Computed values

formula; system; functional; remark; result
methyl-terminated OSG (SiCOH) with Me/Si ≈ 0.67 (Si₂₇C₁₈O₄₅H₅₄ cell); reaction Si-O + H2O → Si-OH + H-O of one molecule with one Si-O bond, minimum from a search over such bonds; r²SCAN+rVV10; "barely checked against measurements; the glass is a bond-switching model; probably about 0.2 eV too low, to judge by coupled cluster on molecules"; transition state energy ETS (referenced to the free gas and pristine glass) 0.83 eV
amorphous Si₃N₄ with 4.3 NH₂ and 4.3 NH per 100 Å² of surface; "reaction [CHO2]* + Ru(tmm)(CO)3 → [CHO2]Ru(tmm)(CO)2* + CO (Ru(tmm)(CO)3 = tricarbonyl(trimethylenemethane)ruthenium) at a full inhibitor layer of HCOOH (bound by HCOOH + NH2* → CHO2* + NH3; 4.3 per nm²), A = 1.16 nm² per cell"; optB88-vdW//r²SCAN+rVV10; "not checked against measurements; an unconfirmed saddle; its edge-sharing tetrahedra may be unusually reactive; one patch of a glass that a learned potential made; the slab has a lower form"; "ETS − E(separated reactants) 1.02 eV; activation energy Ea referenced to the adsorbed state 1.82 eV"
amorphous SiO₂ with 4.1 OH/nm²; "reaction Ru(acac)2(CO)2 → Ru(acac)2(CO)* + CO (Ru(acac)2(CO)2 = bis(acetylacetonato)dicarbonylruthenium) at a full inhibitor layer of bis(dimethylamino)dimethylsilane (bound by SiMe2(NMe2)2 + H* → SiC4H12N* + C2H7N; 2.1 per nm²), less one molecule per cell,, A = 1.45 nm² per cell"; rev-vdW-DF2//r²SCAN+rVV10; "not checked against measurements; an unconfirmed saddle; one patch of a glass that a learned potential made; the reference layer relaxed to a lower form; the slab has a lower form"; "ETS − E(separated reactants) 1.61 eV; activation energy Ea referenced to the adsorbed state 2.56 eV; change in transition-state energy on inhibition, inhibited minus uninhibited, most favourable site on each surface 0.69 eV"
wurtzite CoO(0001) with 5.7 bridging OH per nm² (a model of cobalt's native oxide); "reaction O-H* + Ru(tmm)(CO)3 → O-Ru(CO)3(tmm·H)* (Ru(tmm)(CO)3 = tricarbonyl(trimethylenemethane)ruthenium) at a full inhibitor layer of acetylacetone (enol) (bound by Hacac + OH* → C5H7O2* + H2O; 2.8 per nm²), 1.40 nm² cell"; optB88-vdW//r²SCAN+rVV10; "not checked against measurements; from a constrained structure, not a true saddle; other bonds change too; this method nearly closes the oxide's gap"; "ETS − E(separated reactants) 1.83 eV; activation energy Ea referenced to the adsorbed state 2.58 eV; change in transition-state energy on inhibition, inhibited minus uninhibited, most favourable site on each surface 1.66 eV"